When a freestanding nanowire (growth direction [100], diameter 0.92 nm) of tetragonal Al3 Ru2 in #139 (15-atom Al9Ru6 repeat unit) is calculated with r²SCAN, the average relaxation-induced bond strain with respect to the ideal as-cut geometry is -1.0 % and the largest center-to-center distance between atoms across the nanowire is 8.2 Å.

When a top Ga atom (originally bonded to 6 F) carrying 2 C2H5 (the surface has 2 F fewer) on GaF3(01-12) at its sixfold site (2.01 nm² cell) is calculated with r2SCAN+rVV10 (remark: a state may be metastable), the q_Bader(Ga) is 1.47 e, the sum of the Bader charges of the ligands is -0.59 e, the outward displacement of the Ga atom is 2.85 Å, the minimum bond length of the Ga atom to the surface is 2.03 Å and the number of bonds still linking the Ga atom to the surface is 2.

When the band of the O-H stretch of weakly hydrogen-bonded OH bonded to two La (one mode per cell) at the reacting site before the step O-H* + HfCl4 → O-HfCl3* + HCl on hydroxylated hexagonal La2O3(0001), with 10.0 OH per nm² (1.2 nm² cell) is calculated with PBEsol (remark: such values missed their lab check in r2SCAN+rVV10; one of several forms of this termination), the harmonic vibrational frequency is 3680 cm-1.

We ran optB86b-vdW on r2SCAN geometries on Be in solid solution in orthorhombic dimolybdenum carbide in #60 (element-rich limits at μi = μi(pure element) or where a vacancy formation energy reaches zero, other compounds neglected) (remark: the same calculation in r2SCAN missed its lab check) and found that its activation energy for Mo-vacancy-mediated diffusion at equilibrium under Mo-rich conditions, referenced to the most stable site is 4.83 eV and its activation energy for Mo-vacancy-mediated diffusion at equilibrium under C-rich conditions, referenced to the most stable site is 4.55 eV.